Computed values

AgHgPS2O2 [C2]; evGW0@r2SCAN; computed smallest direct gap 3.649 eV
Ag2HgSiS2Te2 [Aem2]; hybrid DFT (HSE06); computed smallest direct gap 1.585 eV; median energy of the optical transitions 4.930 eV